Calculated properties

VSb₂ (vanadium diantimonide) (I4/mcm), on the lattice of FeSb2 by PBEsol → lowest optical phonon frequency at Γ (imaginary shown as negative) 111.4 1/cm
W2C (R-3m) by LDA → electronic DOS in a window of about ±0.2 eV centered on the Fermi energy 0.444 states/eV per atom, mean magnitude of the group velocity on the Fermi surface 6.293 10⁵ m/s
RhTaO₄ (Cmmm) by r2SCAN → electronic DOS in a window of about ±0.2 eV centered on the Fermi energy 0.064 states/eV per atom
Ti₂SSeTe₂ (P3m1) by HSE06 → calculated band gap 0.0 eV
Ga2Al5As2Sb5 (R3m) by PBEsol (remark: without LO-TO splitting) → highest phonon wavenumber at q = 0 (without LO–TO splitting) 355 1/cm
RuCu₂Al (F4̄3m) by PBEsol → electronic DOS in a window of about ±0.2 eV centered on the Fermi energy 0.381 states/eV per atom, mean magnitude of the group velocity on the Fermi surface 4.942 10⁵ m/s, isotropic shear modulus μ (Hill approximation) 59.72 GPa, aggregate Young's modulus Y (VRH) 162.1 GPa, elastic stiffness c11 215.4 GPa, elastic stiffness c12 174.9 GPa
Sr₂Rh₃Zn (R3̄m), on the lattice of La2Rh3Zn by PBEsol → phonon resistivity ρ_ph perpendicular to c at room temperature 37.85 μΩ cm, phonon contribution to the c-axis resistivity at room temperature 115.1 μΩ cm, electron-phonon mass enhancement parameter λ 0.396, average distance an electron travels between collisions at room temperature 5.884 nm
RhPt₂Cu (Pmmm) by SevenNet-0 (machine-learned potential) (remark: without LO-TO splitting) → highest phonon wavenumber at q = 0 (without LO–TO splitting) 175 1/cm
Fe₂NiSn (F4̄3m) by HSE06 → net magnetization 1.5 μ_B/atom
CsInW₂O₈ (P3̄m1), -1% biaxial strain in the (10-10) plane by PBEsol → total energy per atom referenced to zero strain 0.599 meV/atom, mean in-plane stress σ_∥ (positive = tensile) -0.478 GPa
BaSrAuSb (F4̄3m) by r2SCAN → elastic stiffness c44 14.40 GPa, isotropic Poisson ratio (VRH) 0.279, v_L (polycrystal) 3.040 km/s, aggregate shear-wave velocity V_S 1.682 km/s, θ_D from the mean sound velocity 173.9 K
SbP₃O₄F₄ (P1) by rVV10 → B_0 17 GPa